Computed values

Within rev-vdW-DF2, ordered WSe0.25Te1.75 (space group Pm, monoclinic) (+2.4% uniaxial strain along [100]) is found to have a me* of 0.66 m_e.

Within DFT (PBEsol), BaLa4Y4 (space group I4/mmm, tetragonal) is found to have a frequency of the lowest Γ-point optical mode (negative values denote imaginary frequencies) of 56.29 cm^-1.

Mn4NbPtC2 (space group Immm, orthorhombic) was studied in DFT (PBEsol), where its mass per unit volume equals 10.57 g cm⁻³, its average distance from each atom to its closest neighbor equals 2.115 Å, its a-axis lattice constant equals 2.703 Å, its unit cell dimension b equals 5.316 Å, its c lattice constant equals 11.63 Å and its average distance from the Nb site to its 2 nearest neighbors equals 2.370 Å.

Within HSE06 hybrid DFT, IrN2 (space group P21/c) (-1% uniaxial strain along [010]) is found to have a calculated min. direct gap of 1.741 eV, a harmonic average of the effective mass of holes over crystal directions of 0.388 m_e, an elastic strain energy of 2.712 meV per atom and an applied uniaxial stress (σ > 0 for tension) of -9.338 GPa.

ordered AgZnAl0.5Ga0.5S3 (space group P1, triclinic) was studied in PET-OMAD-S+D3(BJ) (machine-learned potential), where its frequency of the lowest Γ-point optical mode (negative values denote imaginary frequencies) equals 42.28 cm^-1.

ordered Cd2PdGa0.5Al0.5 (space group P-6m2, hexagonal) (-2.4% biaxial strain in the (0001) plane) was studied in r²SCAN-L, where its density of states within about 0.2 eV of the Fermi energy equals 0.210 states/eV per atom and its average in-plane normal stress (+ tensile, − compressive) equals -4.979 GPa.

BaCuSeO6 (space group P312, trigonal) (on the lattice of BaCuTeO6) was studied in DFT (PBEsol), where its density of states within about 0.2 eV of the Fermi energy equals 0.596 states/eV per atom.

Within r2SCAN meta-GGA, Mo2ZnO4 (space group Fd-3m, cubic) (-1.5% uniaxial strain along [110]) is found to have a calculated VBM–CBM gap of 0.0 eV.

ordered Sn1.5SiGe0.5N4 (space group Cm, monoclinic) (at 2.5 GPa) was studied in DD-RSH-CAM, where its calculated VBM–CBM gap equals 2.8 eV.

Within r2SCAN meta-GGA, Sr2MgH6 (space group P-3m1, trigonal) is found to have a V/N of 12 Å^3/atom.

Hf2Co3NiSi4 (space group P-4m2) was studied in PET-OMat-S (machine-learned potential) (remark: without LO-TO splitting), where its highest phonon wavenumber at q = 0 (without LO–TO splitting) equals 508 cm^-1.

ordered W1.5Mo0.5Si (space group Fmm2, orthorhombic) (+2% uniaxial strain along [100]) was studied in DFT (PBEsol), where its density of states within about 0.2 eV of the Fermi energy equals 0.631 states/eV per atom, its elastic strain energy equals 5.728 meV per atom and its applied uniaxial stress (σ > 0 for tension) equals 6.229 GPa.

Within r2SCAN meta-GGA, ordered Cd0.8Zn0.2S (space group I-4m2, tetragonal) (-0.8% biaxial strain in the (001) plane) is found to have an a-axis lattice constant of 4.039 Å, a c lattice constant of 29.48 Å, a mass per unit volume of 4.662 g cm⁻³, an average distance from each atom to its closest neighbor of 2.485 Å, a minimum first-shell distance around S of 2.369 Å and a maximum first-shell S–neighbour separation r_max of 2.538 Å.

ScAl3N4 (space group Amm2) (Amm2 order) was studied in revTPSS, where its onset energy of strong light absorption (abs. coeff. 10/μm) equals 3.981 eV, its optical reflectance for 589 nm light equals 17.88 %, its RI at 589 nm equals 2.465, its imaginary part of the refractive index at 589 nm equals 0.000, its RI at 193 nm equals 2.330 and its imaginary part of the refractive index at 193 nm equals 1.391.

Within HSEsol, Ta6PdSn (space group P3, trigonal) (remark: doubtful: the average over energy may be far from the value at the Fermi level itself, and can even change the other way) is found to have a density of states within about 0.4 eV of the Fermi energy of 0.796 states/eV per atom.

Mo3InO9 (space group P6mm, hexagonal) was studied in PBEsol+DMFT, where its largest long-lived d-shell local moment in the paramagnetic state equals 0.275 Bohr magnetons, its instantaneous d-shell moment (maximum over sites) equals 1.572 Bohr magnetons and its quasiparticle mass renormalization equals 1.372.